Calculated properties

ωB97M-V without VV10//ωB97X-D3(BJ) predicts that gaseous RhO (name: rhodium monoxide) has a molecular dipole moment of 4.22 D. ωB97X-D3(BJ) gives gaseous W(CH3CH(CH3)O)Cl4 a molecular dipole moment of 5.23 D.